tetragonal carbon diselenide in P4_2/mnm, No. 136, starting from the P41212 structure
functional: r²SCAN+D3(BJ)
total energy with respect to the P42/mnm structure: -7.17 meV atom⁻¹